First-principles data

Q: What does GGA-PBEsol give for a neutral missing Mo atom in HfTiMoPd (P4mm) (32-atom simulation cell, with respect to the elemental phases)?
A: The formation energy is 2.27 eV.

Task: estimate the GGA-PBEsol result for a neutral missing Mo atom (site 1 of 4) in V$_3$Mo$_5$N$_8$ (P2/m) (32-atom simulation cell, with respect to the elemental phases).
Answer: formation energy 3.08 eV

Task: estimate the HSE result for neutral Ge on the Sn site (site 1 of 2) in Sn$_2$Ge$_6$Se$_7$Te (Pm) (32-atom simulation cell, with respect to the elemental phases) (remark: doubtful: it includes the strain energy of another functional's geometry).
Answer: formation energy 0.40 eV

Q: What does HSE give for a neutral Ge interstitial in Ge$_{10}$SiC (Cm) (36-atom simulation cell, with respect to the elemental phases) (remark: doubtful: it includes the strain energy of another functional's geometry)?
A: The formation energy is 0.85 eV.

Task: estimate the r²SCAN result for neutral Mg on the Ca site (site 1 of 2) in Ca$_3$MgIn$_{12}$ (P4/mmm) (32-atom simulation cell, with respect to the elemental phases).
Answer: formation energy 1.53 eV

Task: estimate the HSE result for neutral Y on the Ca site in CaY$_2$Al$_9$ (R$\bar{3}$m) (48-atom simulation cell, with respect to the elemental phases) (remark: doubtful: it includes the strain energy of another functional's geometry).
Answer: formation energy -0.54 eV

Q: What does PET-OMat-S (machine-learned potential) give for a neutral missing Ga atom (next to 4 P) in Ga$_8$P$_3$As$_2$Sb$_3$ (P3m1) (48-atom simulation cell, with respect to the elemental phases)?
A: The formation energy is 3.62 eV.

Q: What does OFR2 give for a neutral missing Mo atom in Mo$_2$Al (P$\bar{3}$m1) (27-atom cell, Al-rich growth conditions) (remark: doubtful: it includes the strain energy of another functional's geometry)?
A: The formation energy is 2.01 eV.

Q: What does r2SCAN+SOC give for a neutral Pd vacancy in SrPdSn3 (I4mm) (25-atom cell, from the pure elements) (remark: doubtful: it includes the strain energy of another functional's geometry)?
A: The formation energy is 1.65 eV.

Q: What does r²SCAN give for a neutral H interstitial in TaNb$_2$ (Cmmm) (24-atom cell, Ta-rich growth conditions)?
A: The formation energy is -0.50 eV.

Task: estimate the MACE-MPA-0 (machine-learned potential) result for a neutral missing Se atom (site 1 of 2) in Sc$_4$BiSe$_3$ (Pmmm) (32-atom simulation cell, with respect to the elemental phases).
Answer: formation energy 3.84 eV

Q: What does SevenNet-l3i5 (machine-learned potential) give for a neutral missing Al atom in In$_2$AlN$_2$As (Imm2) (30-atom simulation cell, with respect to the elemental phases) (remark: doubtful)?
A: The formation energy is 3.38 eV.